Calculated properties

Crystal	System	Method	Remark	Lower bound of log10 of the oxidized-W-to-Si$_3$N$_4$ uptake-rate ratio at 350 °C	Upper end of the estimated range of log10 of the oxidized W to Si$_3$N$_4$ uptake rate ratio at 350 °C
amorphous WO3 with 4.1 OH per nm² (a model of tungsten's native oxide) versus amorphous Si3N4 with 4.3 NH2 and 4.3 NH per nm²	initial uptake of bis(acetylacetonato)dioxomolybdenum with no inhibitor, precursor pressure of 10 Pa	transition-state theory on optB88-vdW//r2SCAN+rVV10 (no better than guessing on published processes)	r2SCAN+rVV10 missed its lab check on sticking probabilities; first steps on ideal surfaces, not a film's selectivity; one patch of a glass that a learned potential made; the limits are for a further step that takes 1 s or no time; the slab has a lower form; this approach missed its lab check on selectivity; uptake on Si3N4 may be too low; uptake on oxidised W is rough	-2.9	-0.1